Simulation summary

- bare Mo(110), reaction C6H5* + H2 → C6H6 + H* at a full inhibitor layer of benzenethiol (bound by PhSH → C6H5* + S* + ½ H2; 2.0 per nm²), 1.54 nm² cell: optB88-vdW//r²SCAN+rVV10 (remark: r2SCAN+rVV10 missed its lab check on layers' densities and losses) energy of the adsorbed products relative to the separated reactants -1.70 eV, reaction energy to the fully separated products, referenced to the separated reactants 0.33 eV, energy cost of desorbing the volatile by-product 2.03 eV
- clean Ru(0001) surface, reaction [C4H7O]* + Ru(tmm)(CO)3 → [C4H7O]Ru(tmm)(CO)2* + CO (Ru(tmm)(CO)3 = tricarbonyl(trimethylenemethane)ruthenium) at a full inhibitor layer of butanal (bound by butanal → C4H7O* + ½ H2; 3.8 per nm²), less one molecule per cell,, 1.57 nm² cell: r²SCAN+rVV10 (remark: not checked against measurements) energy of the adsorbed products relative to the separated reactants -1.37 eV